Calculated properties

Task: estimate the r2SCAN meta-GGA result for La6ReO12 in #148.
Answer: theoretical density 6.61 g/cm^3, decomposition energy (negative if stable) 13 meV per atom and energy of cohesion 6.77 eV per atom

Q: What does r2SCAN meta-GGA give for Rb2HfGeO5 in #63?
A: The theoretical density is 6.13 g/cm^3, the decomposition energy (negative if stable) is -15 meV per atom and the energy of cohesion is 5.43 eV per atom.

Q: What does r2SCAN+rVV10 give for MgAl2Te3Se in #39?
A: The theoretical density is 4.22 g/cm^3, the decomposition energy (negative if stable) is 49 meV per atom and the energy of cohesion is 3.54 eV per atom.

Q: What does r2SCAN+rVV10 give for YBiAsCl3 in #147?
A: The theoretical density is 4.24 g/cm^3, the decomposition energy (negative if stable) is 74 meV per atom and the energy of cohesion is 4.06 eV per atom.